DFT results

Crystal	Case	Theory	Remark	0 K thermochemical threshold energy [eV]
e + TaO(NH2) → NH2 + TaO+ + 2e (dissociative ionization, gas phase)	-	B2GP-PLYP-D3(BJ)//ωB97X-D3(BJ)	not checked against measurements	11.88
gas-phase dissociative ionization e⁻ + Ir(C4H6) → Ir + 1,3-C4H6⁺ + 2 e⁻	ligand: butadiene	r²SCAN-D4//ωB97X-D3(BJ)	not checked against measurements; includes a large, rough spin-orbit shift	11.14
gas-phase dissociative electron attachment e⁻ + GaMe2(SMe) → GaMe(SMe) + CH3⁻	-	B2GP-PLYP-D3(BJ)//ωB97X-D3(BJ)	not checked against measurements	3.17
the gas-phase dissociative electron attachment e⁻ + GeFCl → GeF + Cl⁻	-	B2GP-PLYP-D3(BJ)//ωB97X-D3(BJ)	not checked against measurements	0.68
the gas-phase ion-pair formation e⁻ + CH2NHMe → MeN=CH2⁺ + H⁻ + e⁻	parent molecule: methylaminomethyl radical	B2GP-PLYP-D3(BJ)//ωB97X-D3(BJ)	not checked against measurements	9.94
O atom elimination from WOI upon gas-phase electron capture to leave the WI⁻ anion	-	r²SCAN-D4//ωB97X-D3(BJ)	not checked against measurements; a ground state's spin is unsure	6.18
gas-phase DEA channel PtCl2(CO)2 + e⁻ → PtCl2(CO)⁻ + CO	-	r²SCAN-D4//ωB97X-D3(BJ)	not checked against measurements	-1.19
electron-induced heterolytic cleavage BClI2 → BI2⁺ + Cl⁻ in the gas phase	-	PBE0-D3(BJ)//ωB97X-D3(BJ)	not checked against measurements	8.26
the gas-phase dissociative ionization e⁻ + Hf(OEt)2 → Hf(OEt)⁺ + OEt + 2 e⁻	-	CCSD(T)//ωB97X-D3(BJ)	not checked against measurements; spin-contaminated; a structure keeps a stray imaginary mode	11.33
gas-phase dissociative ionization e⁻ + GaMeI → GaI + CH3⁺ + 2 e⁻	-	CCSD(T)//ωB97X-D3(BJ)	not checked against measurements	10.71
gas-phase electron-impact dissociative ionization e + RhF3 → RhF2⁺ + F + 2e	-	ωB97M-V//ωB97X-D3(BJ)	not checked against measurements	13.18
gas-phase ion-pair formation e⁻ + RhCp(C2H4)2 → RhCp(C2H4)⁻ + C2H4⁺ + e⁻	-	PBE0-D3(BJ)//ωB97X-D3(BJ)	not checked against measurements	10.94
gas-phase ion-pair formation e⁻ + Ga(NHMe) → Ga⁺ + NHMe⁻ + e⁻	-	PBE0-D3(BJ)//ωB97X-D3(BJ)	not checked against measurements	9.00
gas-phase dissociative electron attachment e⁻ + Zr(MeCp)Me → ZrMe + MeCp⁻	-	PBE0-D3(BJ)//ωB97X-D3(BJ)	not checked against measurements; a ground state's spin is unsure	3.01
electron-induced heterolytic dissociation CF3CF2CH3 → C2F5⁻ + CH3⁺ in the gas phase	parent molecule: 1,1,1,2,2-pentafluoropropane	ωB97M-V//ωB97X-D3(BJ)	not checked against measurements	12.07
the gas-phase ion-pair formation e⁻ + SbMe → Sb⁺ + CH3⁻ + e⁻	-	CCSD(T)//ωB97X-D3(BJ)	not checked against measurements; an atom's spin-orbit lowering may be too small	10.63
gas-phase dissociative electron attachment e⁻ + EtCp → C5H4⁻ (SMILES [C]1C=CC=C1) + C2H5	parent molecule: ethylcyclopentadienyl radical	r²SCAN-D4//ωB97X-D3(BJ)	not checked against measurements	2.44
gas-phase dissociative ionization e⁻ + PH2Ph → PH2 + Ph⁺ + 2 e⁻	-	B2GP-PLYP-D3(BJ)//ωB97X-D3(BJ)	not checked against measurements	11.66
gas-phase electron-impact dissociative ionization e + NbCl4 → NbCl3⁺ + Cl + 2e	-	B2GP-PLYP-D3(BJ)//ωB97X-D3(BJ)	not checked against measurements	12.09
fragmentation of gaseous SbH2(SiH3) into SbH2 and SiH3⁻ upon electron capture	-	ωB97M-V//ωB97X-D3(BJ)	not checked against measurements	1.01
gas-phase dissociative electron attachment e⁻ + Sb(OEt)2 → Sb(OEt)⁻ + OEt	-	ωB97M-V//ωB97X-D3(BJ)	not checked against measurements; a structure keeps a stray imaginary mode	1.62
electron-induced heterolytic cleavage C2H3F → C2H3⁺ + F⁻ in the gas phase	parent molecule: fluoroethylene	CCSD(T)//ωB97X-D3(BJ)	not checked against measurements	10.55
the gas-phase dissociative ionization e⁻ + S(OH)2 → S(OH) + OH⁺ + 2 e⁻	-	CCSD(T)//ωB97X-D3(BJ)	not checked against measurements	16.04
gas-phase ion-pair formation e⁻ + RhMeCl → RhMe⁺ + Cl⁻ + e⁻	-	B2GP-PLYP-D3(BJ)//ωB97X-D3(BJ)	not checked against measurements; spin-contaminated	7.79
the gas-phase dissociative electron attachment e⁻ + PtMe(cod) → Pt(cod)⁻ + CH3	cod: 1,5-cyclooctadiene	B2GP-PLYP-D3(BJ)//ωB97X-D3(BJ)	not checked against measurements	1.97
gas-phase dissociative ionization e⁻ + TaMeCl3 → TaMeCl2⁺ + Cl + 2 e⁻	-	r²SCAN-D4//ωB97X-D3(BJ)	not checked against measurements	11.73
gas-phase electron-impact dissociative ionization SnH2Cl + e⁻ → SnH2⁺ (weakly bound complex) + Cl + 2e⁻	-	B2GP-PLYP-D3(BJ)//ωB97X-D3(BJ)	not checked against measurements	10.42
gas-phase ion-pair formation e⁻ + Co(allyl) → Co⁺ + allyl⁻ + e⁻	-	ωB97M-V//ωB97X-D3(BJ)	not checked against measurements; unsure, as CCSD(T) disagrees	8.73
B⁺ + AsH3 + 2e⁻ product channel in the electron ionization of gas-phase B(AsH3)	-	CCSD(T)//ωB97X-D3(BJ)	not checked against measurements	8.41
gas-phase dissociative ionization e⁻ + TiCpH3 → TiH3⁺ (rearranged) + Cp + 2 e⁻	-	CCSD(T)//ωB97X-D3(BJ)	not checked against measurements; a large triples correction	11.51
the gas-phase dissociative ionization e⁻ + SnMe3(O2CH) → SnMe2(O2CH)⁺ + CH3 + 2 e⁻	-	PBE0-D3(BJ)//ωB97X-D3(BJ)	not checked against measurements	9.03
the gas-phase dissociative ionization e⁻ + CHFCl2 → CHFCl + Cl⁺ + 2 e⁻	-	r²SCAN-D4//ωB97X-D3(BJ)	-	16.31